Simulation summary

InAlY$_2$O$_6$ (Cm)
functional: vdW-DF2
ΔH$_f$: -3.30 eV/atom

SnIn$_3$Ag$_4$Sb$_4$ (Pm)
functional: PET-OMAD-S (machine-learned potential)
aggregate shear-wave velocity V$_S$: 1.259 km/s
elastic-constant Debye temperature T$_D$: 150.0 K

Sr2AlVO6 (Fm-3m)
functional: r²SCAN
mean atomic volume: 11.0 A^3/atom

Hg$_2$Cd$_3$S$_4$Te (Imm2), at 2 gigapascals
functional: Stillinger-Weber (force field)
mean atomic volume: 25.7 A^3/atom